Calculated properties

compound & space group & case & functional & result \\
\hline
rhombohedral Ni$_5$GeO$_8$ & R$\bar{3}$m, #166 & - & r2SCAN+U & ρ 5.86 g/cc; E$_{hull}$ (compound itself excluded from the hull) 83 meV per atom; D(E$_F$) 0.24 per eV per atom \\
orthorhombic V$_2$MoO$_8$ & Pmn2$_1$, #31 & NSP calculation & r2SCAN+U & ρ 3.71 g/cc \\
orthorhombic Cu$_2$SiO$_3$ & Pmmn, #59 & - & DFT-r2SCAN & ρ 5.37 g/cc; E$_{hull}$ (compound itself excluded from the hull) 265 meV per atom; energy of cohesion 5.00 eV atom⁻¹; D(E$_F$) 0.12 per eV per atom \\
rhombohedral ordered Hf$_{1.5}$Zr$_{0.5}$C & R$\bar{3}$m, #166 & - & DFT-r2SCAN & ρ 10.88 g/cc; E$_{hull}$ (compound itself excluded from the hull) 45 meV per atom; energy of cohesion 7.44 eV atom⁻¹; D(E$_F$) 0.56 per eV per atom \\
tetragonal Ti$_4$RuOs$_3$ & P4/mmm, #123 & - & DFT-r2SCAN & ρ 12.30 g/cc; E$_{hull}$ (compound itself excluded from the hull) 0 meV per atom; energy of cohesion 6.99 eV atom⁻¹; D(E$_F$) 0.19 per eV per atom \\
trigonal Ti$_2$WO$_6$ & P$\bar{3}$1m, #162 & - & r2SCAN+U & ρ 6.49 g/cc; E$_{hull}$ (compound itself excluded from the hull) 56 meV per atom \\
orthorhombic LaRu$_2$IrB$_2$ & Cmmm, #65 & - & DFT-r2SCAN & ρ 11.28 g/cc; E$_{hull}$ (compound itself excluded from the hull) 41 meV per atom; energy of cohesion 6.57 eV atom⁻¹; D(E$_F$) 0.52 per eV per atom \\
monoclinic Hg$_4$As$_6$O$_{11}$ & C2/c, #15 & - & r2SCAN+rVV10 & ρ 5.91 g/cc; E$_{hull}$ (compound itself excluded from the hull) 68 meV per atom; energy of cohesion 3.51 eV atom⁻¹ \\
monoclinic Ni$_3$GeO$_5$ & C2/m, #12 & - & r2SCAN+U & ρ 6.04 g/cc \\
triclinic (NO)(SO$_3$F) & P1, #1 & - & rev-vdW-DF2 & ρ 2.21 g/cc; E$_{hull}$ (compound itself excluded from the hull) -5 meV per atom \\
cubic Sr$_2$AlIrO$_6$ & Fm$\bar{3}$m, #225 & - & DFT-r2SCAN & ρ 7.11 g/cc; E$_{hull}$ (compound itself excluded from the hull) -12 meV per atom; energy of cohesion 5.61 eV atom⁻¹; D(E$_F$) 0.28 per eV per atom \\
NaCuO2 & Pnma & - & r2SCAN+U & ρ 4.38 g/cc; E$_{hull}$ (compound itself excluded from the hull) 15 meV per atom \\
orthorhombic Li$_2$PtH$_3$ & Immm, #71 & - & DFT-r2SCAN & ρ 6.38 g/cc; E$_{hull}$ (compound itself excluded from the hull) 26 meV per atom; energy of cohesion 3.13 eV atom⁻¹; D(E$_F$) 0.08 per eV per atom \\
tetragonal Pb$_2$MnO$_4$ & P$\bar{4}$2$_1$c, #114 & - & r2SCAN+U & ρ 8.28 g/cc; E$_{hull}$ (compound itself excluded from the hull) 4 meV per atom \\
tetragonal TiNiCu$_2$ & I4/mmm, #139 & - & DFT-r2SCAN & ρ 7.94 g/cc; E$_{hull}$ (compound itself excluded from the hull) 50 meV per atom; energy of cohesion 4.46 eV atom⁻¹; D(E$_F$) 0.65 per eV per atom \\
tetragonal Mn$_3$FeCo$_4$ & P4/mmm, #123 & - & DFT-r2SCAN & ρ 8.25 g/cc; E$_{hull}$ (compound itself excluded from the hull) 48 meV per atom; energy of cohesion 4.31 eV atom⁻¹; D(E$_F$) 0.64 per eV per atom \\